First-principles data

We ran DFT (r2SCAN) on a (001) slab of TaNb<sub>2</sub> intermetallic (space group I4/mmm, #139) (thickness t = 9.8 Å) and found that its D(E) averaged from about 0.2 eV below to about 0.2 eV above E<sub>F</sub> is 0.879 states/eV per atom.

When neodymium rhodium silicide (NdRhSi<sub>3</sub>) (space group I4mm, #107) is calculated with mBEEF, the D(E) averaged from about 0.2 eV below to about 0.2 eV above E<sub>F</sub> is 0.487 states/eV per atom, the spin polarization around the Fermi energy is 39.96 % and the maximum local spin moment is 2.899 μB.

When a (110) slab of Sc<sub>3</sub>NiZn<sub>2</sub> intermetallic (space group P4/mmm, #123) (thickness t = 9.1 Å) is calculated with DFT (LDA), the D(E) averaged from about 0.2 eV below to about 0.2 eV above E<sub>F</sub> is 0.922 states/eV per atom.

When Sr2Bi3 (space group Immm) is calculated with DFT (PBEsol), the D(E) averaged from about 0.2 eV below to about 0.2 eV above E<sub>F</sub> is 0.482 states/eV per atom, the shear modulus (VRH average) is 17.94 GPa, the E<sub>Hill</sub> is 46.56 GPa, the Voigt-Reuss-Hill Poisson ratio ν<sub>VRH</sub> is 0.298, the polycrystalline longitudinal elastic wave velocity v<sub>l</sub> is 2.837 km s⁻¹ and the transverse sound velocity v<sub>t</sub> of the polycrystalline aggregate is 1.522 km s⁻¹.

We ran DFT (r2SCAN) on a (100) slab of Mg<sub>4</sub>RhNi intermetallic (space group I422, #97) (thickness t = 9.3 Å) (remark: doubtful) and found that its D(E) averaged from about 0.2 eV below to about 0.2 eV above E<sub>F</sub> is 0.437 states/eV per atom.

We ran PBEsol+D3(BJ) on In2Sb2Se3Te3 (space group P1) and found that its D(E) averaged from about 0.2 eV below to about 0.2 eV above E<sub>F</sub> is 0.277 states/eV per atom.

We ran hybrid DFT (HSE06) on a (001) slab of scandium ruthenium germanide (Sc<sub>6</sub>Ru<sub>5</sub>Ge) (space group Immm, #71) (thickness t = 6.7 Å) and found that its D(E) averaged from about 0.2 eV below to about 0.2 eV above E<sub>F</sub> is 0.716 states/eV per atom.

We ran EV93 on scandium indium sulfide (Sc<sub>2</sub>In<sub>2</sub>S) (space group R-3m, #166) and found that its D(E) averaged from about 0.2 eV below to about 0.2 eV above E<sub>F</sub> is 0.642 states/eV per atom.

When a (10-11) slab of molybdenum sesquioxide (Mo<sub>2</sub>O<sub>3</sub>) (space group R-3c, #167) (thickness t = 9.7 Å) is calculated with DFT (r2SCAN), the D(E) averaged from about 0.2 eV below to about 0.2 eV above E<sub>F</sub> is 0.331 states/eV per atom.

When Y<sub>4</sub>RuPt<sub>3</sub> intermetallic (space group P4/mmm, #123) is calculated with optPBE-vdW, the D(E) averaged from about 0.2 eV below to about 0.2 eV above E<sub>F</sub> is 0.417 states/eV per atom.

When a (101) surface slab of Zr<sub>6</sub>C<sub>2</sub>N (~10 Å slab cut parallel to {301} of the tetragonal parent structure, with Si occupying the outermost C sites) is calculated with DFT (r2SCAN), the D(E) averaged from about 0.2 eV below to about 0.2 eV above E<sub>F</sub> is 0.842 states/eV per atom.

We ran DFT (r2SCAN) on a (110) slab of CaLaZn intermetallic (space group I4mm, #107) (thickness t = 5.1 Å) and found that its D(E) averaged from about 0.2 eV below to about 0.2 eV above E<sub>F</sub> is 1.256 states/eV per atom.